{"formula": "cubic scandium mononitride", "xc": "PBE", "remark": "doubtful", "lattice constant a [Å]": 4.511, "mean distance to the nearest neighbour [Å]": 2.256, "experiment": "a = 4.505 Å (NaCl type)"}
{"formula": "K2WO4", "sg": "P-1", "case": "Nb substituting for W, 1 in 4", "xc": "PBEsol", "calculated widest gap near the Fermi level [eV]": 4.306, "calculated gap between filled and empty levels [eV]": 0.044}
{"formula": "silver aluminium telluride", "sg": "R-3m", "xc": "r2SCAN", "density of states within about 0.2 eV of the Fermi level [states/eV per atom]": 0.265, "mean Fermi velocity [10⁵ m/s]": 4.814}
{"formula": "FeTi2S4", "sg": "C2/m", "case": "(001) surface, 15.2 Å film", "xc": "vdW-DF-C09", "remark": "doubtful: it includes the strain energy of another functional's geometry", "surface energy [J/m²]": 1.99}